| Compound | Symmetry | Theory | E<sub>form</sub> [eV atom⁻¹] |
|---|---|---|---|
| CoB | I4<sub>1</sub>/amd, #141 | r2SCAN | -0.25 |